amorphous HfO2 with 6.7 OH/nm², ZrCl4 adsorbed on a full inhibitor layer of butanethiol (bound by BuSH + OH* → C4H9S* + H2O; 3.3 per nm²), less one molecule per cell,, 1.19 nm² supercell by optB88-vdW//r2SCAN+rVV10 (remark: not checked against measurements; one patch of a glass that a learned potential made) => molecular ΔE_ads (negative for binding) -1.72 eV